- wurtzite gallium nitride, pair made of As on the N site and Fe on the Ga site, charge +2, spin 5/2, about Cs symmetry, nucleus: Ga with 4 N at 1.95 to 1.96 Å, 5.81 Å from the atom with the most spin: r2SCAN on HSE06 geometries (remark: a state with opposed spins is lower; not HSE06's ground state; not a gapped ground state in this method) ⁶⁹Ga nuclear quadrupole coupling eQV_zz/h 3.59 MHz, site spin magnetisation (Voronoi-cell integration) 0.000 electrons